DFT results

* AlNbO4 in Cmmm, #65: SevenNet-l3i5+D3(BJ) (machine-learned potential) cell volume per atom 10.5 Å³/atom
* wolframite-type ScTaO4 in P2/c, #13: LDA (VWN) calculated lowest direct band-gap energy E_dir 4.073 eV
* MoPt3 in P4/mmm, #123: HSEsol calculated E_gap 0.00 eV
* WSi in P213: DFT (PBEsol) (remark: without LO-TO splitting) maximum zone-center phonon frequency (no LO-TO splitting) 447 cm⁻¹
* NbPd2 in Immm, #71: DFT (PBEsol) ΔHf -0.46 eV per atom
* ordered Mg0.5Zn0.5S0.75Te0.25 in P3m1, #156, under 4 GPa pressure: r2SCAN0 calculated lowest direct band-gap energy E_dir 2.133 eV
* W3Mo3Al2 in P-4m2: HSE06 hybrid DFT density of states N(E) averaged over approximately EF ± 0.2 eV 0.571 states/eV per atom
* Pt3Se4TeS in Cm, #8: rVV10 shear modulus (VRH average) 30.34 GPa, isotropic Young's modulus in the Voigt–Reuss–Hill (VRH) scheme 76.91 GPa, maximum zone-centre vibrational frequency of the computational cell 257.7 cm⁻¹, ΔH_mix relative to Pt3Se4Te2 (C2/m) and Pt3Se4S2 (C2/m) 5.398 meV atom⁻¹, Hill-averaged Poisson ratio 0.268, vL (polycrystal) 3.291 km s⁻¹
* ordered Hg0.25Mg0.75S0.5Se0.5 in Pmm2, #25: r2SCAN meta-GGA cell volume per atom 25.2 Å³/atom
* Au3Hg2 in I4/mmm: HSE06 hybrid DFT calculated E_gap 0.00 eV
* CaH4S2Br2 in C2/m: r2SCAN meta-GGA ΔHf -0.89 eV per atom
* PdNb2S4Se2 in C2/m, #12, uniaxially strained by +0.5% along [010]: OFR2 density of states N(E) averaged over approximately EF ± 0.2 eV 0.172 states/eV per atom